{"formula": "MgZn₃S₂Te₂ (112̄0) surface", "sg": "P3m1", "case": "10.4-Å-thick slab", "xc": "DFT-PBE", "electron affinity (EA) [eV]": 3.58}
{"formula": "InGa₂Al₃As₂P₄", "sg": "P1", "case": "point defect Ga(Al)× (site 2 of 3), 36 atoms/cell", "xc": "DFT-HSE06", "computed largest spacing between adjacent energy levels near the Fermi level [eV]": 2.046, "computed energy gap between occupied and unoccupied states [eV]": 2.046}
{"formula": "Bi₃SbTe₆", "sg": "Cm", "case": "sheet, 2L", "xc": "PBE+D3(BJ)", "computed E_gap [eV]": 0.50}
{"formula": "CdHgS2", "case": "(11-20) film, about 8 Å thick ({110} on the underlying cubic axes)", "xc": "RPBE+D3", "computed Eg^dir [eV]": 1.233}
{"formula": "Na₂Li₂TaNb₃O₁₂", "sg": "R3", "xc": "DFT (LDA)", "ρ [g cm⁻³]": 5.400, "mean nearest-neighbor separation [angstrom]": 1.951, "unit cell dimension a [angstrom]": 5.267, "unit-cell edge length c [angstrom]": 27.32, "mean interatomic distance between niobium and its 6 nearest neighbouring atoms [angstrom]": 1.979, "mean interatomic distance between tantalum and its 6 nearest neighbouring atoms [angstrom]": 1.978}
{"formula": "antifluorite lithium sulfide (110) surface", "case": "4.0-Å-thick slab", "xc": "WC", "E_vac − E_VBM [eV]": 5.32}
{"formula": "InAlN₂", "sg": "Cm", "case": "point defect Zn(Al) (site 1 of 3), site fraction 1/9", "xc": "MACE-MPA-0 (machine-learned potential)", "energy of substitution [eV]": 3.24}
{"formula": "Hf2TaNbC4", "sg": "P2/m", "case": "neutral Ta vacancy, 32-atom cell, from the pure elements", "xc": "SevenNet-0 (machine-learned potential)", "formation enthalpy [eV]": 5.05}
{"formula": "Ga3AlN2P2", "sg": "Cm", "case": "neutral Al vacancy, 32-atom cell", "xc": "DFT-r2SCAN", "total spin magnetic moment of the cell [μ_B]": 1, "maximum site-projected spin moment [μ_B]": 0.310}
{"formula": "CoCu", "sg": "P6̄m2", "xc": "RPBE", "net spin moment [μB per atom]": 0.80}
{"formula": "In (indium)", "sg": "Im3̄m", "case": "(001) face, 7.6-Å-thick slab", "xc": "DFT-PBE", "surface energy σ [J m⁻²]": 0.34, "measured": "In (phase not stated): mean surface energy = 0.674 J/m² (high temperature, printed temperature unit doubtful)"}
{"formula": "Sn2S3Te", "sg": "Pm", "xc": "PBE+D3(BJ)", "formation energy [eV/atom]": -0.39}
{"formula": "InAlS₃", "sg": "R3̄", "case": "point defect Sn(Al), site fraction 1/6", "xc": "DFT-r2SCAN", "remark": "doubtful: the moment doesn't fit the electron count, so bands are partly filled on this k-mesh", "total spin magnetic moment of the cell [μ_B]": 0.875, "maximum site-projected spin moment [μ_B]": 0.196}
{"formula": "KMgP", "sg": "Cmme", "case": "point defect Hᵢ×, -4.5% biaxial epitaxial strain on (110) (ordered-phase indexing), 24-atom simulation cell, elemental phases as reference", "xc": "MACE-MPA-0 (machine-learned potential)", "formation enthalpy [eV]": 0.70}
{"formula": "SnGeN₂ (010) surface", "sg": "Ima2", "case": "7.8-Å-thick slab", "xc": "PBE0@PBE", "E_vac − E_VBM [eV]": 5.30}
{"formula": "In₂GaN₃ (112̄0) surface", "sg": "P3m1", "case": "5.1-Å-thick slab", "xc": "DFT-PBE", "computed E_gap [eV]": 0.60}
{"formula": "LiNb₂O₅ (010) surface", "sg": "Pmmn", "case": "18.2-Å-thick slab", "xc": "DFT-PBE", "electronic DOS in a window of about ±0.2 eV centered on the Fermi energy [states/eV per atom]": 0.163}
{"formula": "stishovite (silica)", "case": "(101) face, 9.0-Å-thick slab", "xc": "rVV10", "E_vac − E_VBM [eV]": 7.18, "measured": "SiO2 (amorphous): ionisation energy = 9.4 eV"}
{"formula": "tetragonal scheelite bismuth vanadate", "case": "point defect Cl(O), 6.25% Cl substitution", "xc": "DFT-r2SCAN", "remark": "doubtful: differences from other cells or methods may come from unequal k-meshes, smearings or other settings", "maximum site-projected spin moment [μ_B]": 0.687}
{"formula": "ZnAl2O4 spinel", "sg": "Fd-3m", "case": "neutral Zn-on-Al antisite, 28-atom cell, from the pure elements", "xc": "DFT-PBEsol", "formation enthalpy [eV]": 6.00}
{"formula": "TiMo3Fe8", "sg": "P3m1", "xc": "DFT-PBEsol", "electronic DOS in a window of about ±0.4 eV centered on the Fermi energy [states/eV per atom]": 1.381}
{"formula": "SnGe₂ (112̄0) surface", "sg": "P3m1", "case": "H-capped slab of thickness 8.5 Å", "xc": "DFT-PBEsol", "E_vac − E_VBM [eV]": 4.45}
{"formula": "MgSnZn₄O₆", "sg": "Cm", "xc": "SevenNet-l3i5 (machine-learned potential)", "formation energy [eV/atom]": -1.51}
{"formula": "GeCSi₁₄", "sg": "Pm", "xc": "MACE-MPA-0 (machine-learned potential)", "bulk elastic modulus [GPa]": 78}
{"formula": "GeSi₅P₂N₆", "sg": "Pm", "xc": "DFT-PBE", "mean interatomic distance between nitrogen and its 3 nearest neighbouring atoms [angstrom]": 1.778, "mean interatomic distance between phosphorus and its 3 nearest neighbouring atoms [angstrom]": 2.235}
{"formula": "VTaC₂", "sg": "R3̄m", "case": "point defect Vac(Ta)×, 28-atom cell, chemical potentials of the pure elements", "xc": "DFT-r2SCAN", "formation enthalpy [eV]": 4.15}
{"formula": "TaNiAl₂", "sg": "I4̄m2", "xc": "revPBE", "remark": "doubtful: it includes the strain energy of another functional's geometry", "formation energy [eV/atom]": -0.19}
{"formula": "K₂AgBiSb₂", "sg": "P4̄m2", "case": "point defect Ge(Bi), site fraction 1/4", "xc": "PET-OMAD-S (machine-learned potential)", "energy of substitution [eV]": -0.23}
{"formula": "AuCu3-type MgPd₃", "case": "point defect V(Pd)×, palladium-rich, 32 atoms/cell", "xc": "DFT-PBE", "remark": "doubtful: it includes the strain energy of another functional's geometry", "formation enthalpy [eV]": 1.13}
{"formula": "WReO6", "sg": "Cmmm", "case": "neutral O vacancy (site 2 of 6), 24-atom cell, from the pure elements", "xc": "DFT-PBE", "remark": "doubtful: it includes the strain energy of another functional's geometry", "formation enthalpy [eV]": 4.20}
{"formula": "CaBAs", "sg": "C2/m", "case": "(010) surface, 5.3 Å film", "xc": "DFT-r2SCAN", "remark": "doubtful: the cells may differ in a second way, such as a distortion that only some of them made, so their differences needn't come from the stated change", "surface energy σ [J m⁻²]": 0.07}
{"formula": "tetragonal barium tungstate (001) surface", "case": "12.9-Å-thick slab", "xc": "PW91", "E_vac − E_VBM [eV]": 6.99}